a regular In-O bond near the interface of Al2O3 on cation-terminated In0.5Ga0.5As(001) (0.5 Å into the amorphous Al2O3 from interface 1, the upper cation-terminated (001) face of In0.5Ga0.5As against Al2O3, total charge 0, reaction: among the atoms of In-O + H2, a step that breaks As-In, As-In, Ga-O, In-O and H-H and forms In-O, In-O, Ga-H and O-H) was studied in hybrid DFT (HSE06) (remark: one path at one site in one model; not checked against measurements), where its EIS − E(site⁰) − E(H₂, gas) equals 0.56 eV.
a regular near-interface Zr-O bond for (100)-oriented orthorhombic Hf₀.₅Zr₀.₅O₂ on amorphous SiO₂ (0.6 Å into the orthorhombic Hf0.5Zr0.5O2 from interface 1, total charge 0, reaction: Zr-O + H2 → Zr-H + H-O) was studied in DFT (r2SCAN) (remark: one path at one site in one model; not checked against measurements), where its EIS − E(site⁰) − E(H₂, gas) equals 0.11 eV, its transition-state energy relative to the isolated neutral site and gas-phase H₂ equals 1.73 eV and its relative energy of the final state (zero: separated neutral site and H₂ gas molecule) equals 0.92 eV.
Within hybrid DFT (HSE06), a regular In-O bond near the interface of Al2O3 on In-terminated InP(001) (0.5 Å into the amorphous Al2O3 from interface 1, the upper cation-terminated (001) face of InP against Al2O3, total charge 0, reaction: In-O + H2 → In-H + H-O) (remark: one path at one site in one model; the bonds that change differ from those named; may include a change elsewhere in the stack; not checked against measurements) is found to have an EIS − E(site⁰) − E(H₂, gas) of 0.62 eV and a transition-state energy relative to the isolated neutral site and gas-phase H₂ of 0.91 eV.
an O vacancy in the near-interface region of SiO₂ on polar-face GaN (5.5 Å into the amorphous SiO2 from interface 2, the N face, (000-1), of GaN against SiO2, total charge 0, reaction: Si-Si + H2 → Si-H + H-Si) was studied in DFT (r2SCAN) (remark: one path at one site in one model; may include a change elsewhere in the stack; not checked against measurements), where its EIS − E(site⁰) − E(H₂, gas) equals -0.07 eV, its transition-state energy relative to the isolated neutral site and gas-phase H₂ equals 1.80 eV and its relative energy of the final state (zero: separated neutral site and H₂ gas molecule) equals -1.42 eV.
Within hybrid DFT (HSE06), a regular Hf-O bond near the interface of orthorhombic HfO2(100) on amorphous SiO2 (0.6 Å into the orthorhombic HfO2 from interface 1, total charge 0, reaction: Hf-O + H2 → Hf-H + H-O) (remark: one path at one site in one model; not checked against measurements) is found to have an EIS − E(site⁰) − E(H₂, gas) of 0.19 eV, a transition-state energy relative to the isolated neutral site and gas-phase H₂ of 1.78 eV and a relative energy of the final state (zero: separated neutral site and H₂ gas molecule) of 0.90 eV.
Within r2SCAN+rVV10, an O vacancy near the amorphous SiO₂/β-Ga₂O₃(2̄01) interface (5.1 Å into the amorphous SiO2 from interface 1, total charge 0, reaction: Si-Si + H2 → Si-H + H-Si) (remark: one path at one site in one model; the reactants have a lower arrangement; not checked against measurements) is found to have an EIS − E(site⁰) − E(H₂, gas) of 0.37 eV.
Within DFT (r2SCAN), near-interfacial oxygen vacancy in the Si₄O₅N₂/Si(001) system (1.3 Å into the Si from interface 2, total charge 0, reaction: Si-Si + H2 → Si-H + H-Si) (remark: one path at one site in one model; not checked against measurements) is found to have an EIS − E(site⁰) − E(H₂, gas) of 0.50 eV, a transition-state energy relative to the isolated neutral site and gas-phase H₂ of 1.49 eV and a relative energy of the final state (zero: separated neutral site and H₂ gas molecule) of 0.05 eV.
Within hybrid DFT (HSE06), an unbroken Si-N bond near the Si₃N₄-on-Si(001) interface (1.7 Å into the amorphous Si3N4 from interface 2, total charge 0, reaction: among the atoms of Si-N + H2, a step that breaks H-H and forms Si-H and N-H) (remark: one path at one site in one model; not checked against measurements) is found to have an EIS − E(site⁰) − E(H₂, gas) of 0.83 eV and a relative energy of the final state (zero: separated neutral site and H₂ gas molecule) of 2.10 eV.